Formula & Space group & System & Theory & Remark & Result \\
\hline
PtCuZn₃ & C2/c & cadmium incorporated on the copper sublattice, substitution level 1/6 & r²SCAN+SOC & - & density of states within about 0.4 eV of the Fermi level 0.273 states/eV per atom \\
full-Heusler Co₂FeAl & - & silver incorporated on the iron sublattice, substitution level 1/8 & LDA & - & density of states within about 0.4 eV of the Fermi level 0.701 states/eV per atom; spin polarisation near the Fermi level -29.23 %; net spin moment of the cell 33.91 μB; largest spin moment on one atom 2.664 μB \\
Mg₂Pd₈Zn & Cmmm & - & r2SCAN & - & density of states within about 0.4 eV of the Fermi level 0.689 states/eV per atom \\
Mn5Si3-type Nb₅Si₃ & - & gallium incorporated on the silicon sublattice, substitution level 1/12 & r²SCAN+SOC & doubtful: the cells may differ in a second way, such as a distortion that only some of them made, so their differences needn't come from the stated change & density of states within about 0.4 eV of the Fermi level 0.576 states/eV per atom \\
tetragonal CePdAl₃ & - & - & HSE06 & doubtful: the average over energy may be far from the value at the Fermi level itself, and can even change the other way & density of states within about 0.4 eV of the Fermi level 0.794 states/eV per atom \\
Nb₄MoGe₃ & I4/mcm & - & PBEsol & - & density of states within about 0.4 eV of the Fermi level 0.581 states/eV per atom; shear modulus (Hill average) 108.5 GPa; Young's modulus (Hill average) 276.7 GPa; elastic constant C11 380.7 GPa; elastic constant C12 141.7 GPa; elastic constant C13 111.2 GPa \\
ThCuAsO & P4/nmm & - & r2SCAN & - & density of states within about 0.4 eV of the Fermi level 0.043 states/eV per atom \\
CoAgAl₃ & P3m1 & - & PBEsol & - & density of states within about 0.4 eV of the Fermi level 0.311 states/eV per atom \\